DFT results

* Al₃GaGeAs₂Se [No. 8]: r2SCAN+D3(BJ)-ATM+SOC (remark: doubtful: it includes the strain energy of another functional's geometry) mixing energy relative to Ga₄GeAs₂Se and Al₄GeAs₂Se in the I4̄2m structure 0.439 meV per atom